Q: What does ωB97M-V/SMD//B3LYP-D4 give for the aqueous cleavage of the Si-N bond of Si(OH)3-N(SiH3)2 (a cluster model of silicon nitride) by H2O2 (keeping its O-O bond) (3 further explicit waters, etchant at 1 mol/L, associative path) (remark: this method missed its lab check; in ωB97M-V/SMD it lies below a neighboring minimum, so is no barrier from that side)?
A: The Gibbs energy of activation for TS1 measured from the separated reactants (Si-O formation and H transfer, 25 °C) is 75.9 kJ/mol.

Q: What does optB86b-vdW on r2SCAN geometries give for interstitial W diffusion in Ti2AlC in P63/mmc (remark: not checked against measurements; a lower, disordered structure isn't counted; a lower path may be missing)?
A: The barrier to migration parallel to the (001) plane is 0.33 eV, the upper bound on the migration barrier for three-dimensional diffusion is 6.29 eV, the solution energy at the highest saddle point, relative to bulk W is 2.90 eV and the diffusion barrier between interstitial sites, excluding paths that rest on a host atom's site is 0.30 eV.

Task: estimate the HSE06 result for H_i near the interfaces of ZrO2 with a SiO2 interlayer on Si(001) (2.7 Å into the amorphous SiO2 from interface 3, the second interface of SiO2 with ZrO2, bonded to 1 O at charge +1, bonded to 1 Si at charge -1, Fermi level at the VBM of Si, against H2 molecules) (remark: one site in one model; not converged with the cell's size; not checked against measurements).
Answer: formation energy, charge state -1 0.76 eV

Q: What does HSE06 on r2SCAN geometries give for an O atom (bonded to 1 In, 1 Ga and 2 Zn at 1.89 to 2.27 Å) in amorphous In-Ga-Zn-O (In:Ga:Zn = 5:1:6) (sample 6, generated by quenching, no defect introduced) (remark: such values missed their lab check; a learned potential made the glass)?
A: The ¹⁷O QCC (C_Q) is -2.82 MHz.

Q: What does r2SCAN with a full core hole give for an O atom (neighbours Zn at 1.95 Å (which has 4 O), Zn at 1.98 Å (4 O), In at 2.13 Å (5 O), In at 2.28 Å (5 O); 2.48 Å from the defect) at an O vacancy (charge 0; the missing O was bonded to 2 In and 2 Zn; nearest metals Zn at 1.7 Å, In at 1.9 Å, In at 2.3 Å, Zn at 2.3 Å and Zn at 2.9 Å) in amorphous indium zinc oxide with an atomic In:Zn ratio of 1:5 (1 eV broadening, energies calibrated against the measured ZnO peak) (remark: such values missed their lab check; a learned potential made the glass; it may ionize in a larger cell)?
A: The O K-edge absorption onset at a cross section of 0.25 Mb is 531.69 eV, the O K-edge XAS intensity-weighted average energy (IWAE, 528–548 eV) is 538.50 eV, the energy position of peak 1 of 2 in the O K-edge X-ray absorption near-edge structure is 533.8 eV and the E_peak (O K-edge XAS, 2nd of 2 peaks) is 542.3 eV.

Q: What does HSE06 give for interstitial C near the interface of amorphous Al2O3 on amorphous InGa3Zn2O8 (0.8 Å into the amorphous InGa3Zn2O8 from interface 2, bonded to 1 Ga + 2 O at charge +2, bonded to 1 Ga + 1 In + 1 O at charge 0) (remark: one site in one model; shallow levels aren't counted; includes a wider rearrangement of the stack)?
A: The equilibrium charge state over the entire bandgap of amorphous InGa3Zn2O8 is 2 e.

Task: estimate the PBEsol result for trinickel silicide (Ni3Si) in Pm-3m (L1₂, (111) plane, [11-2] shear direction, other stresses zero) (remark: past the first instability in r2SCAN).
Answer: shear component of the Cauchy stress at an imposed shear strain of 21% 7.92 GPa

Q: What does LAK on r2SCAN geometries give for an O atom (bonded to 2 Ga and 1 Zn; 2.73 Å from the defect) at an O vacancy holding one H (charge -1; as H on metal; the missing O was bonded to 2 Ga and 1 Zn; nearest metals Ga at 1.8 Å, Ga at 1.9 Å, Ga at 3.1 Å, Ga at 3.1 Å and Zn at 3.3 Å) in amorphous Ga-Zn oxide (Ga:Zn = 2:1) (remark: such values missed their lab check; a learned potential made the glass; metals trap two of the electrons)?
A: The ¹⁷O QCC (C_Q) is 4.12 MHz.

Q: What does PBE0-D3(BJ)/SMD//B3LYP-D4 give for aqueous H3PO4/H3O⁺ scission of the Si-O bond of Si(OH)2-O within the cyclic cluster Si(OH)2O(SiH2O)3, a SiO2 model (associative alternative to the most favorable pathway found, 1 M etchant as a preformed complex, 3 added explicit waters) (remark: this method missed its lab check)?
A: The ΔG‡ at 25 °C (maximum rise in G from the reactants or any prior minimum) is 73.7 kJ/mol.

Task: estimate the PBEsol ΔSCF on r2SCAN+rVV10 geometries result for a surface Ir atom (bonded to 9 Ir, and to O of the adsorbate; 0.1 Å above the adsorbate-free surface's top heavy atom; one of 3 alike) beside intact adsorbed Ti(OiPr)4 on Ir(111) (clean surface) (adsorbate coverage of 0.63 per nm²) (remark: its lab check passed, but had no case like this).
Answer: Ir 4f7/2 core-level binding energy (CLBE, Fermi-level reference, aligned to one measured peak) 60.64 eV and EB(Ir 4f7/2) − EB(substrate Ir 4f7/2) -0.17 eV

Q: What does HSE06 on r2SCAN geometries give for an O atom (bonded to 2 Ga and 1 Zn; to 2 Ga and 2 Zn without the defect; 3.09 Å from the defect) at interstitial H (charge -1; as H on metal; nearest metals Zn at 1.6 Å, Zn at 1.8 Å, Ga at 2.5 Å, Zn at 3.1 Å and Zn at 3.3 Å) in amorphous In-Ga-Zn oxide (In:Ga:Zn = 1:3:6) (remark: such values missed their lab check; a learned potential made the glass; usually not the lowest form at this charge)?
A: The ¹⁷O QCC (C_Q) is -3.20 MHz.

Q: What does r2SCAN give for C on Ga's site near the interface of Si3N4 on the polar faces of GaN (3.7 Å into the GaN from interface 1, the Ga face, (0001), of GaN against Si3N4) (remark: one site in one model; the same calculation in HSE06 missed its lab check)?
A: The energy of the +2/+1 transition level relative to the valence-band edge of GaN is 0.32 eV and the energy of the +1/0 transition level relative to the valence-band edge of GaN is 2.08 eV.

Q: What does PBEsol give for the band of the Si-O stretch of OH bonded to Si (mixed with the bend of OH bonded to Si; motion of the slab's own bonds; 8 modes per cell) at the reacting site after the step O-SiMe3* + AlCl3 → O-AlCl2* + SiMe3Cl (earlier: SiMe3(NMe2) binds at O-H and loses NMe2 as HNMe2) on (101)-oriented alpha-cristobalite SiO2 with 4.9 Q3 Si-OH surface sites per nm² (slab model with a cell area of 1.6 nm²) (remark: such values missed their lab check in r2SCAN+rVV10; the product may have lower forms)?
A: The intensity-weighted band centre (harmonic) is 921 cm-1.

Task: estimate the rev-vdW-DF2 result for the band of the antisymmetric Si-C stretch of CH3 bonded to Mo and Si (one mode per cell) at the reacting site after the step SiMe3(NMe2) → SiMe3* + NMe2* on bare Mo(110) (1.1 nm² cell) (remark: such values missed their lab check in r2SCAN+rVV10; the product may have lower forms).
Answer: vibrational frequency in the harmonic approximation 621 cm-1

Task: estimate the RPBE on r2SCAN geometries result for Fe on V's site in V2N in P-31m (remark: not checked against measurements).
Answer: Fe impurity formation energy, referenced to bulk Fe and bulk V 1.64 eV

Q: What does PBE0-D3(BJ)/SMD//B3LYP-D4 give for aqueous-phase oxidation of the Si-Si bond of SiF3-Si(GeH3)3 (SiGe cluster model) by PAA (3 extra explicit H2O, [etchant] = 1 M, multistep oxidation, not the lowest path found) (remark: this method missed its lab check)?
A: The ΔG‡ at 25 °C (maximum rise in G from the reactants or any prior minimum) is 55.4 kJ/mol.

Task: estimate the r2SCAN+rVV10 result for a substrate-free (0001) slab of 4 cation planes cut from hexagonal La2O3 (space group P-3m1) (3.9 × 3.9 × 6.1 Å cell setting, 2×2 lateral supercell, uptake of 1 H2O per 53 Å² of each surface) (remark: not checked against measurements; it may have no barrier to the lower form; only metastable).
Answer: longitudinal surface stress along the 7.86 Å edge of the surface cell (negative if compressive) 0.53 N/m, in-plane surface stress normal to the 7.86 Å lattice vector (positive = tensile) 0.65 N/m and surface shear stress magnitude along the 7.86 Å cell vector 0.11 N/m

Q: What does PBEsol on r2SCAN geometries give for an O vacancy (1.5 Å outside the electrode's outer plane that the polarization points towards; nearest its centre are N at 0.0 Å, Hf at 2.1 Å and Ti at 2.1 Å) in a stack of orthorhombic Hf0.5Zr0.5O2 sandwiched between two TiN(111) electrodes with 5.6 extra O/nm² (remark: atoms' shifts narrowly missed their lab check; one small model of the interface; the oxide has a head-to-head domain wall; includes a wider rearrangement of the stack; atoms move off their sites)?
A: The defect-induced chemical shift of the oxygen 1s binding energy (initial state, one atom, lower-valued of 2 environments at 2.8 Å from the defect centre) is -0.15 eV, the change in O 1s binding energy on introducing the defect (initial-state model, single atom, higher in value of 2 kinds of site 2.8 Å from the defect centre) is -0.02 eV, the average initial-state O 1s BE shift due to the defect for 2 atoms 3.0 Å from its center is -0.01 eV, the average initial-state N 1s BE shift due to the defect for 2 atoms 3.1 Å from its center is -0.05 eV, the defect-induced O 1s core-level binding energy shift (initial-state approximation, mean of 2 atoms at 3.2 Å from the defect centre, lower-valued of 2 groups there) is -0.12 eV and the change in O 1s binding energy on introducing the defect (initial-state model, single atom, higher in value of 2 kinds of site 3.2 Å from the defect centre) is 0.02 eV.

Q: What does r2SCAN give for an Al vacancy with added 2 H near the interface of amorphous Al2O3 on amorphous InGaZnO4 (1.8 Å into the amorphous Al2O3 from interface 1) (remark: one site in one model; not checked against measurements)?
A: The energy released on binding 2 free H atoms at constant charge -1 is 10.49 eV and the binding energy of 2 H relative to free atoms (positive = bound), with the Fermi level at the valence band maximum of amorphous InGaZnO4 is 10.39 eV.

Q: What does r2SCAN+rVV10 give for one N2 molecule in InGaZnO4 in the amorphous state (site of lowest insertion energy in one supercell, nearest atom of the unperturbed glass 2.06 Å from its center, tightest contact N–Zn 2.29 Å) (remark: not checked against measurements; a learned potential made the glass; bonds of the glass change)?
A: The E_sol (vs. free gas, < 0 if bound) is 1.50 eV and the zero-point energy (ZPE) contribution to the energy of solution is 0.06 eV.

Task: estimate the TASK on r2SCAN geometries result for heavily arsenic-doped GaN (P63mc, 6.25% of the nitrogen replaced, 2.7×10²¹ dopant atoms/cm³) (periodically repeated neutral dopants, lattice constants fixed at the undoped r2SCAN values, no SOC) (remark: not checked against measurements).
Answer: ratio of free-carrier concentration in the host bands to dopant concentration 0.00

Q: What does r2SCAN give for a Si_Ga-Zn_Ga pair in cubic gallium(III) phosphide (charge state 0)?
A: The 4-atom average of the Ga net atomic charge (Bader) at 5.1 Å from the defect center is 0.80 e and the Ga Bader charge (one atom, 5.8 Å from the defect center) is 0.80 e.

Q: What does r2SCAN give for a Ga atom (bonded to 5 O; 3.61 Å from the defect) at an O vacancy holding two H (charge 0; as two H on metals; the missing O was bonded to 2 In and 1 Ga; nearest metals Ga at 1.9 Å, Ga at 2.7 Å, In at 2.9 Å, Ga at 3.2 Å and In at 3.3 Å) in amorphous In-Ga oxide (In:Ga = 1:2) (remark: not checked against measurements; a learned potential made the glass; with the core hole its sign may differ)?
A: The Ga 1s binding energy shift in the initial-state approximation, relative to the Ga mean in the pristine film is -0.23 eV and the Ga 1s BE shift (initial state only, same atom, defective minus pristine) is 0.22 eV.

Q: What does LDA give for zinc-blende-type GaN alloyed with Be and Zr at cation fractions of 4.17% and 4.17%, respectively (0 GPa, Ga44Be2Zr2N48 quasirandom supercell, single configuration) (remark: not checked against measurements)?
A: The relative energy with respect to the wurtzite phase is 22.4 meV per formula unit.

Q: What does r2SCAN+rVV10//rev-vdW-DF2 give for an adlayer of TiCp on Si/Ti-terminated C54-TiSi2(131) (axes a < b < c) (periodic surface cell of 1.84 square nanometres) (remark: not checked against measurements)?
A: The E_f per adsorbate at 0.5 nm⁻² (average, referenced to Ti(s), CH4(g) and H2(g)) is 3.89 eV, the E_f per adsorbate at 1.1 nm⁻² (average, referenced to Ti(s), CH4(g) and H2(g)) is 3.90 eV, the E_f per adsorbate at 1.6 nm⁻² (average, referenced to Ti(s), CH4(g) and H2(g)) is 3.89 eV and the E_f per adsorbate at 2.2 nm⁻² (average, referenced to Ti(s), CH4(g) and H2(g)) is 3.89 eV.

Task: estimate the PBE0-D3(BJ)/SMD//B3LYP-D4 with no outer waters result for the aqueous-phase ligand exchange between [B(H3SiO4)(OH)2] and H4SiO4 yielding [B(H3SiO4)2(OH)] + H2O (ligand, in any protonation state: silicate) (remark: not checked against measurements, and ωB97M-V/SMD's mean absolute error on binding constants is 9.3 log units).
Answer: base-10 logarithm of the equilibrium constant at 25 °C -2.0

Task: estimate the transition-state theory on ωB97M-V//r2SCAN+rVV10 result for the ligand transfer F* + Hacac → acac* + HF, which hands acac to a top Al atom (originally bonded to 3 N and 3 F) on 3/4-ML F-covered AlN(0001) (ML = one F per top Al) (in-plane supercell area: 1.33 nm2) (remark: r2SCAN+rVV10 missed its lab check on barriers; a bond has opened before the start, over an unknown barrier; the barrier may be largely the molecule's release from another site; the polar slab has an unscreened field; the products lie above the transition state).
Answer: log10 of the surface reaction rate constant in s⁻¹ at 150 °C, from the adsorbed state 7.2, log10 of the surface reaction rate constant in s⁻¹ at 250 °C, from the adsorbed state 8.3 and log10 of the surface reaction rate constant in s⁻¹ at 350 °C, from the adsorbed state 9.0

Q: What does HSE06 give for Mg on Zr's site next to Si on Zr's site in monoclinic ZrO2 in P21/c (charge -1, spin 1/2, about C1 symmetry, nucleus: Zr with 7 O at 2.04 to 2.30 Å, 2.15 Å from the atom with the most spin) (remark: this charge is never the stable one; the isotropic part lacks core polarization)?
A: The ⁹¹Zr anisotropic hyperfine coupling constant b (A∥ = a + 2b) is -0.57 MHz.

Task: estimate the r2SCAN + T-matrix and Boltzmann transport result for the C_Zn defect in zinc-blende ZnSe (neutral point defects, number density 1·10²⁰ cm⁻³) (remark: this method missed its lab check).
Answer: mean inverse phonon lifetime at 0.5 THz from the defect mass difference alone 0.012 ns⁻¹, mean inverse phonon lifetime at 1 THz from the defect mass difference alone 0.22 ns⁻¹, mean inverse phonon lifetime at 1.5 THz from the defect mass difference alone 1.5 ns⁻¹, mean inverse phonon lifetime at 2 THz from the defect mass difference alone 8.7 ns⁻¹ and mean inverse phonon lifetime at 3 THz from the defect mass difference alone 48 ns⁻¹

Q: What does harmonic transition-state theory on RPBE//rev-vdW-DF2 give for AlHCl2* → AlCl2* + H* on Al/Cu-terminated η2-CuAl(001) (axes b < c < a)?
A: The log₁₀ of the forward rate constant kf (s⁻¹) at 200 °C is 4.7, the log₁₀ of the forward rate constant kf (s⁻¹) at 300 °C is 6.1, the log₁₀ of the forward rate constant kf (s⁻¹) at 400 °C is 7.2, the log10 of the reverse reaction rate per site in s⁻¹ at unit coverages and 300 °C is 8.5 and the log10 γ at 300 °C, γ = reaction probability per gas-surface collision is -0.3.

Q: What does r2SCAN+rVV10 give for the etch reaction SrF2(s) + 2 CF3COOH(g) → Sr(CF3COO)2(g) + 2 HF(g) of SrF2(s) in Fm-3m?
A: The total reaction energy per atom removed is 3.52 eV.

Q: What does LAK on r2SCAN geometries give for cubic SrTiO3 (Pm-3m) doped with W on 3.7% of the Ti sites (6.2×10²⁰ cm⁻³) (periodically repeated neutral dopants, lattice constants fixed at the undoped r2SCAN values, no SOC) (remark: not checked against measurements)?
A: The EF − E_CBM is 0.193 eV.